[revPBE] Sc2Hf2Cu3Ag (space group I4mm) (remark: doubtful: it includes the strain energy of another functional's geometry): excess enthalpy over a mechanical mixture of P4/mmm ScHfCu₂ and P4/mmm ScHfAg₂ = 14.42 meV/atom